At the DFT (r2SCAN) level, Lu on Hf's site next to S on O's site in monoclinic HfO2 (space group P21/c) (charge +1, on the O site with 3 Hf at 2.04 to 2.14 Å) (remark: such values missed their lab check) shows an initial-state O 1s core-level binding energy shift relative to the pristine crystal for an atom 4.6 Å from the defect center of 0.31 eV, an initial-state O 1s core-level binding energy shift relative to the pristine crystal for an atom 4.7 Å from the defect center of 0.51 eV and an initial-state O 1s core-level binding energy shift relative to the pristine crystal for an atom 5.5 Å from the defect center of 0.33 eV.